DFT results

formula; case; method; remark; result
TiN(111), with a full layer of NH in the places of the next N; "surface Ti atom (bonded to 3 N, and to 2 F of the adsorbate; 1.0 Å above the adsorbate-free surface's top heavy atom) beside reacted XeF2 (split into Xe (with no bond to the surface) and 2 × F (on Ti)), coverage 1.08 per nm²"; r²SCAN+rVV10; "an idealized termination; other products may be lower"; "d_min(Ti–N) 1.90 Å; largest bonded Ti–N distance 2.07 Å; distance from Ti to the nearest F atom of the adsorbate 1.84 Å; maximum Ti–F bond distance to the adsorbate 1.85 Å"
Ge(100)-p(2×2) (clean, buckled dimers); "Ti atom (in C6H18N3Ti; bonded to 3 N, and to Ge of the surface) of the adsorbed product of the step Ti(NMe2)4 → Ti(NMe2)3* + NMe2*, surface coverage 0.78 nm⁻²"; r²SCAN+rVV10; the product may have lower forms; "d_min(Ti–N) 1.87 Å; largest bonded Ti–N distance 2.14 Å; Ti–Ge(surf) bond length 2.59 Å; Δz above the uppermost heavy atom of the adsorbate-free surface 1.4 Å"